Calculated properties

formula & symmetry & method & remark & mixing enthalpy with respect to Fd$\bar{3}$m Ge$_{3}$N$_{4}$ and Fd$\bar{3}$m Hf$_{3}$N$_{4}$ [meV atom⁻¹] \\
\hline
Hf$_{5}$GeN$_{8}$ & R$\bar{3}$m, No. 166 & BLYP & doubtful: it includes the strain energy of another functional's geometry & 95.12 \\
Hf$_{2}$GeN$_{4}$ & Imma, No. 74 & PET-OMat-S+D3(BJ) (machine-learned potential) & doubtful: the cell and its end members may not have kept one structure & 168.0 \\